{"compound": "C40 NbSi2", "space_group": "P6422", "method": "DFT (r2SCAN)", "ΔHf [eV atom⁻¹]": -0.53, "measured": "formation enthalpy = -138 kJ/mol (298 K)"}
{"compound": "MgScB4", "space_group": "Pmmm", "system": "neutral B interstitial, 24-atom cell", "method": "DFT (PBEsol)", "maximum host-atom displacement Δr_max [Å]": 0.742}
{"compound": "SnBi₂Se₂Te₂", "space_group": "R3m", "system": "nanosheet, 2 ML", "method": "DFT (r2SCAN)", "remark": "doubtful", "E_vac − EF [eV]": 4.01}
{"compound": "(010) Ti₄CN₃ surface", "space_group": "C2/m", "system": "film 7.5 angstroms in thickness", "method": "PET-OMat-S (machine-learned potential)", "surface energy γ [J m⁻²]": 2.83}
{"compound": "VSn₂S₃Se₃", "space_group": "Cm", "method": "PBE+D3(BJ)", "net magnetization [μB per atom]": 0.11}
{"compound": "GeSi₄", "space_group": "Cm", "system": "neutral copper interstitial defect, 30-site supercell, μ_Si at the Si-rich limit", "method": "PET-MAD-S 1.6 (machine-learned potential)", "formation energy [eV]": 1.70}
{"compound": "CsTlClI", "space_group": "P4mm", "system": "(110) surface, 17.1 Å film", "method": "DFT (r2SCAN)", "VBM depth below vacuum [eV]": 5.05}
{"compound": "GaAlN₂", "space_group": "Pmc2₁", "system": "iron-for-gallium substitution, 1 of 8 replaced", "method": "DFT (PBEsol)", "total spin magnetic moment of the cell [μB]": 5, "maximum atom-resolved spin moment [μB]": 3.658}